optB86b-vdW predicts that AgAuIn (I4mm, no. 107) (remark: doubtful: it includes the strain energy of another functional's geometry) has a formation energy of -0.11 eV/atom.
DFT (PBEsol) gives Ba2OHI (C2/m) a formation energy of -1.89 eV/atom.
vdW-DF-C09 predicts that the (10-10) surface of ScZn2 (P63/mmc) (4.5 Å film) has a work function of 2.60 eV.
DFT (PBEsol) gives Cu2In2Te3S (C2) an energy of mixing from CuInS2 and CuInTe2 in the I-42d structure of 16.86 meV/atom.
HISS+SOC predicts that CdHg2STe2 (100) (Imm2, no. 44) (11.2 Å thick) has a calculated smallest direct gap of 1.285 eV.
hybrid DFT (HSE06) predicts that CGe5Si2 (Cm, no. 8) has a density of states within about 0.4 eV of the Fermi level of 0.027 states/eV per atom.
mBEEF predicts that a neutral Te vacancy (site 1 of 2) in La8P3SbTe4 (R-3m, no. 166) (relative to the pure elements, supercell of 32 atoms) (remark: doubtful: it includes the strain energy of another functional's geometry) has a formation energy of 4.04 eV.
DFT (PBEsol) predicts that CoIrLa (Imma, no. 74) has a longitudinal speed of sound in a polycrystal of 4.227 km/s, a transverse speed of sound in a polycrystal of 1.952 km/s and an elastic Debye temperature of 254.8 K.
DFT (r2SCAN) gives CoCuPt (110) (P4mm, no. 99) (7.6 Å thick) a calculated band gap of 0.00 eV.
DFT-LDA predicts that C2MoSi (R3m, no. 160) (remark: doubtful: it includes the strain energy of another functional's geometry) has a formation energy of 0.30 eV/atom.
PBEsol+DMFT predicts that Al3Ru2 (I4/mmm, no. 139) has a largest lasting moment of a d shell in the paramagnet of 0.023 μB, a largest instantaneous moment of a d shell of 1.364 μB and a mass enhancement of the quasiparticles of 1.080.
DFT (r2SCAN) predicts that Ba4Bi2O (P21/m, no. 11) has a lattice constant a of 7.427 Å, a lattice constant b of 7.738 Å and a lattice constant c of 10.46 Å.
DFT (r2SCAN) gives a P-on-B substitution in B2W3 (P4/mbm, no. 127) (substitution level 1/12) a lattice constant a of 6.071 Å, a lattice constant c of 3.172 Å, a mean distance from the doped site to its nearest neighbour of 2.204 Å and a change in volume per atom of 1.842 %.
DFT (r2SCAN) predicts that the (010) surface of BaWN3 (C2/m) (3.9 Å film) has an electron affinity of 1.90 eV.
DFT (r2SCAN) gives the (010) surface of CuAlSTe (Cc) (4.0 Å film) a surface energy of 0.35 J/m2.
HSE12 gives a (11-20) surface slab of hafnium(III) nitride (~8 Å thick, outermost Hf replaced by Zr) a work function of 3.35 eV.
DFT (r2SCAN) gives Ga2Pt2Rh (11-20) (P-3m1, no. 164) (8.2 Å thick) a mean distance to the nearest neighbour of 2.489 Å, a distance between the film's outermost nuclei of 6.459 Å and a shortest distance between two atoms of 2.470 Å.
DFT (r2SCAN) predicts that Ta substituting for Ti in TiSi2 (C2/c) (1 in 10) has a lattice constant a of 3.526 Å, a lattice constant b of 13.54 Å, a lattice constant c of 3.573 Å, a mean distance from the doped site to its 10 nearest neighbours of 2.687 Å and a change in volume per atom of 0.384 %.
DFT (PBEsol) gives an Au-on-Ru substitution (site 3 of 3) in Mo2Ru5 (R-3m, no. 166) (5% Au doping) a density of states within about 0.4 eV of the Fermi level of 1.108 states/eV per atom.
hybrid DFT (HSE06) gives the (100) surface of YScAg4 (Cmmm) (5.1 Å film) (remark: doubtful: it includes the strain energy of another functional's geometry) a surface energy of 1.03 J/m2.
DFT (r2SCAN) predicts that a neutral C interstitial defect in Al9CuMo2 (P312, no. 149) (supercell size: 36 atoms) has a largest shift of a host atom of 0.303 Å.
GLLB-SC gives SSe3SiSn2 (Cm, no. 8) a calculated band gap of 1.47 eV.
r²SCAN+rVV10 gives NiSi2Ta2 (001) (C2/m, no. 12) (8.0 Å thick) a density of states within about 0.2 eV of the Fermi level of 0.484 states/eV per atom.
vdW-DF-C09 predicts that O3RuY (100) (Pnma, no. 62) (11.6 Å thick) has a net magnetic moment of 0.05 μB/atom.